Calculated properties

Compound	Space group	Method	Result
RhPS	P2₁3	r²SCAN+rVV10	magnetic moment 0.00 μB per atom
CsSrBrCl₂	P4₂/mcm	r²SCAN+rVV10	theoretical electronic band gap 5.58 eV